Computed values

Crystal & Symmetry & System & Method & Remark & Result \\
\hline
wurtzite AlN & P6₃mc, #186 & pair made of Ga incorporated on the Al sublattice and a N monovacancy, net spin 1 μB at charge +2 and 0 μB at charge +1 & HSE06 + one-dimensional multiphonon theory & other routes probably dominate; such values missed their lab check badly, and real capture can be far faster & direct multiphonon capture cross-section at 300 K (hole capture at charge +1) 2.8e-20 cm²; direct multiphonon capture cross-section at 150 K (hole capture at charge +1) 3.9e-21 cm²; direct multiphonon capture cross-section at 450 K (hole capture at charge +1) 6.4e-20 cm²; direct multiphonon capture coefficient at 300 K (hole capture at charge +1) 2.6e-13 cm³/s; activation energy of the capture cross-section near 300 K (hole capture at charge +1) 0.06 eV \\
gas-phase dissociative ionization e⁻ + GaCpMe2 → GaMe2 + Cp⁺ + 2 e⁻ & - & - & CCSD(T)//ωB97X-D3(BJ) & not checked against measurements & thermochemical threshold energy at 0 K 11.43 eV \\
amorphous In-Ga oxide (In:Ga = 1:5) & - & Ga atom (bonded to 4 O; 3.30 Å from the defect) at an O vacancy (charge +2; the missing O was bonded to 1 In and 2 Ga; nearest metals Ga at 1.9 Å, In at 2.2 Å, Ga at 2.3 Å, Ga at 3.2 Å and Ga at 3.3 Å) & DFT (r2SCAN) & such values missed their lab check; a learned potential made the glass & quadrupole coupling C_Q of ⁷¹Ga 11.4 MHz; field-gradient asymmetry η 0.53 \\
wurtzite ZnO & P63mc & N on O's site next to interstitial H, net spin 1 μB at charge +1 and 0 μB at charge 0, in a metastable form at charge 0 & DD-r2SCAN + one-dimensional multiphonon theory with HSE06 coupling & the carrier changes its orbital on the way; one vibration describes it poorly; other routes probably dominate; such values missed their lab check badly, and real capture can be far faster & direct multiphonon capture cross-section at 300 K (electron capture at charge +1) 7.2e-24 cm² \\
amorphous In-Ga-Zn-O (In:Ga:Zn = 1:3:6) & - & Zn atom (bonded to 4 O; 3.68 Å from the defect) at an O vacancy with one H 3.6 Å away (charge -1; as H on metal; the missing O was bonded to 4 Zn; the metals nearest to the vacant site are Zn at 1.6 Å, In at 1.6 Å, Zn at 1.9 Å, Zn at 3.3 Å and Zn at 3.5 Å) & DFT (r2SCAN) & such values missed their lab check; a learned potential made the glass; metals trap two of the electrons, and in HSE06 such forms are almost never as stable as charge +1 & quadrupole coupling C_Q of ⁶⁷Zn 12.1 MHz; field-gradient asymmetry η 0.35 \\
amorphous In-Ga-Zn-O (In:Ga:Zn = 1:1:4) & - & O atom (bonded to 1 In and 3 Zn; 2.81 Å from the defect) at interstitial H (charge +1; as a hydroxyl; nearest metals Zn at 2.4 Å, Zn at 2.4 Å, Zn at 2.4 Å, Zn at 2.6 Å and In at 2.7 Å) & HSE06 on r2SCAN geometries & such values missed their lab check; a learned potential made the glass; includes a lasting rearrangement of the glass & quadrupole coupling C_Q of ¹⁷O 3.38 MHz \\
cubic CdTe & - & Y incorporated on the Cd sublattice & r2SCAN+rVV10 with HSE06 band edges + a hydrogenic model with r2SCAN's band mass & spin-orbit coupling matters here, and is left out; this method missed its lab check & transition level above valence band (+1/0) 1.56 eV; transition level below conduction band (+1/0) 0.01 eV \\
baddeleyite-type HfO₂ & - & pair made of S incorporated on the O sublattice and an O monovacancy, charge -1, spin 1/2, on the O site with 3 Hf at a mean 2.08 Å and the O site with 3 Hf at a mean 2.08 Å, about C1 symmetry, nucleus: Hf with 7 O at 2.05 to 2.24 Å, 3.38 Å from the atom with the most spin & hybrid DFT (HSE06) & hardly checked against measurements for such a metal; this charge is never the stable one; the orbital term is left out, and may be large; the isotropic part lacks core polarization & isotropic ¹⁷⁷Hf hyperfine coupling a 14.8 MHz; axial ¹⁷⁷Hf hyperfine coupling b (A∥ = a + 2b) 0.50 MHz \\
α-cristobalite SiO2(101) with 4.9 single silanols per nm² & - & etch step (*CH2)2(*O)SiF + HF(g) + NH3(g) → (*CH2)(*O)SiF2 + *CH3 + NH3(g) (HF breaking the Si-C back bond, with NH3 as the proton's relay; CH2 in place of two of the site's O neighbours), 1.63 nm² cell & rev-vdW-DF2//r2SCAN+rVV10 & r2SCAN+rVV10 missed its lab check on barriers; a higher saddle may lie on the way; the saddle covers only a later part of the step & activation barrier (from the adsorbed state) 2.06 eV; transition-state energy (relative to the separated reactants) 0.51 eV \\
TiN(111) with a full NH adlayer extending the nitrogen sublattice & - & Ti atom (in I3Ti; bonded to 3 I, and to 3 N of the surface) of the adsorbed product of the step N-H* + TiI4 → N-TiI3* + HI, coverage 1.08 per nm² & r2SCAN ΔSCF on r2SCAN+rVV10 geometries & not checked against measurements; an idealized termination; the product may have lower forms; less sure for a transition metal in a compound & core-level Ti 2p3/2 binding-energy shift (relative to Ti bonded to 4 I in gaseous titanium tetraiodide, after adding the adsorbate-free surface's work function) -5.23 eV; initial-state part of the Ti 2p3/2 shift (relative to Ti bonded to 4 I in gaseous titanium tetraiodide, after adding the adsorbate-free surface's work function) -2.71 eV; final-state (screening) part of the Ti 2p3/2 shift (relative to Ti bonded to 4 I in gaseous titanium tetraiodide, after adding the adsorbate-free surface's work function) -2.52 eV \\
surface reaction HCOOH_ads → HCOO_ads + H_ads on Mo(110) with 10.7 × 10¹⁴ cm⁻² of preadsorbed CO & - & 1.12 nm² cell & r2SCAN+rVV10//rev-vdW-DF2 & the same calculation in rev-vdW-DF2 missed its lab check on clean surfaces' barriers; any barrier to entering the layer is left out & energy of the transition state relative to the gas-phase reactant -0.14 eV \\
bare Pt(111) & - & surface Pt atom (bonded to 9 Pt, and to Cl of the adsorbate; 0.1 Å above the adsorbate-free surface's top heavy atom) beside intact adsorbed MoO2Cl2, coverage 0.94 per nm² & r2SCAN on r2SCAN+rVV10 geometries & partly dissociated, with a bond stretched by over 18% & Bader charge of Pt (ground state) 0.11 e; Bader charge of Pt (with the core hole, counting its charge) 0.13 e \\
Ru₂Al₃ & I4/mmm, #139 & vacancy-mediated Si diffusion, starting from Si on Ru's site and a vacancy of Ru, whose lowest pair has Si moved to Al's site & RPBE on r2SCAN geometries & not checked against measurements; an upper bound; activation energies built on it missed their lab check & migration barrier (within the (001) plane) 2.97 eV; top of the highest hop in which the guest moves (above the lowest guest-vacancy pair) 2.66 eV \\
a Ge dangling bond (backed by two Si and one Ge) near the interface of SiO2 on relaxed Si0.25Ge0.75(001) & - & 0.9 Å into the Si0.25Ge0.75 from interface 1, total charge 0, reaction: Ge-H + H2O → Ge-OH + H2 & r2SCAN+rVV10 & one path at one site in one model; an end point may not be fully relaxed; the reactants have a lower arrangement; the products have a lower arrangement; not checked against measurements & reaction energy (final less initial state) 0.83 eV \\
Ru(0001), with a quarter layer of O in hcp hollows (2×2) & - & surface Ru atom (bonded to H, O and 9 Ru; 1.2 Å below the adsorbate-free surface's top heavy atom; one of 2 alike) beside reacted SiH2(NEt2)2 (split into C8H20N2Si (on O and Ru) and 2 × H (on Ru)), coverage 0.57 per nm² & r2SCAN ΔSCF on r2SCAN+rVV10 geometries & its lab check passed, but had no case like this; other products may be lower & core-level Ru 3d5/2 binding energy (from the Fermi level, calibrated to one measured line) 280.02 eV; core-level Ru 3d5/2 binding-energy shift (relative to the substrate's own line) 0.02 eV; initial-state part of the Ru 3d5/2 shift (relative to the substrate's own line) 0.04 eV; final-state (screening) part of the Ru 3d5/2 shift (relative to the substrate's own line) -0.02 eV \\
gaseous BMe2(tBu) & - & name: (tert-butyl)dimethylborane & binary-encounter-Bethe (BEB) theory on Hartree-Fock orbitals with an ωB97M-V threshold & not checked against measurements & total electron-impact ionization cross section at 70 eV 18.4 Å²; total electron-impact ionization cross section at 100 eV 17.9 Å²; total electron-impact ionization cross section at 200 eV 14.1 Å²; total electron-impact ionization cross section at 500 eV 8.23 Å²; total electron-impact ionization cross section at 1000 eV 4.97 Å² \\
amorphous In-Ga-Zn-O (In:Ga:Zn = 1:2:1) & - & O atom (bonded to 1 In, 1 Ga and 1 Zn; 3.17 Å from the defect) at an O vacancy (charge 0; the missing O was bonded to 1 In and 2 Ga; nearest metals Ga at 1.6 Å, Ga at 1.6 Å, In at 2.9 Å, Ga at 3.1 Å and Zn at 3.1 Å) & DFT (r2SCAN) & not checked against measurements; a learned potential made the glass; with the core hole its sign may differ & initial-state O 1s binding-energy shift (relative to its element's mean in the defect-free film) -0.06 eV; initial-state O 1s binding-energy shift (relative to the same atom without the defect) 0.05 eV \\
solid SbBr3 & - & molecular crystal, space group Pnma, 4 formula units per primitive cell & rev-vdW-DF2 & this method missed its lab check on differences between like compounds; this functional's sublimation energies depend on the pseudopotentials & static sublimation energy (no vibrations) 89.0 kJ/mol; sublimation enthalpy at 298 K 84.1 kJ/mol; energy to separate the crystal into unrelaxed molecules 105.0 kJ/mol; energy change of a free molecule on relaxing from its shape in the crystal -16.0 kJ/mol \\
H-saturated Ge(111) (one H bonded to each top Ge atom) after 6.4 H per nm² has been adsorbed & - & removal of one surface atom as GeH2(g), 1.25 nm² cell & RPBE//r2SCAN+rVV10 & not checked against measurements; a rebuilt layer, which a real surface needn't reach; an upper bound & removal energy (at the easiest site found, with any ligands taken from the surface) 1.77 eV \\
CdSe & P6₃mc, #186 & Hg_Cd at the (0001) I2 stacking fault, charge 0 & HSE06 on r2SCAN geometries (VASP) & not checked against measurements & segregation energy (on the site nearest the fault plane, negative if bound) -0.009 eV \\
hydroxylated (0001) slab of hexagonal La₂O₃ (OH coverage: 10.0 nm⁻²) & - & surface O atom (bonded to H and 2 La, and to Si of the adsorbate; donating an H bond to O; 0.2 Å above the adsorbate-free surface's top heavy atom) beside the adsorbed product of the step O-H* + Si2Cl6 → O-Si(SiCl3)Cl2* + HCl (SiCl3 = trichlorosilyl), coverage 0.83 per nm² & r2SCAN on r2SCAN+rVV10 geometries & one of several forms of this termination; the surface is metastable, as it has a lower form; the product may have lower forms & Bader charge of O (ground state) -1.48 e \\
free-standing (101) slab of polar orthorhombic (Pca21) Hf₀.₅Zr₀.₅O₂ with 8 cation layers & - & polar axis c, Hf and Zr in alternate planes, with 3 HF taken up on each face per 37 Å² cell & LDA on r2SCAN+rVV10 geometries & not checked against measurements & energy of the crystal that it was cut from relative to the bulk monoclinic (P21/c) phase 43.3 meV per cation \\
acetic acid adsorbed on bare Si(111), with adatoms and rest atoms (2×2) & - & coverage 0.65 per nm², intact & r2SCAN+rVV10 & this method missed its lab check; at best metastable, as a reacted form is lower in r2SCAN+rVV10; a bond of the surface opens & adsorption energy (negative if bound) -1.09 eV \\
O2 adsorbed on bare amorphous Al2O3 & - & coverage 0.90 per nm², intact & r2SCAN+rVV10 & one small patch, and a learned potential made the glass & deformation energy of the surface 0.05 eV; deformation energy of the adsorbate 0.00 eV; interaction energy of the deformed adsorbate and surface -0.31 eV; nonlocal dispersion term of the adsorption energy -0.08 eV; zero-point energy change on adsorption 0.03 eV; highest harmonic wavenumber of the adsorbate 1572 cm-1 \\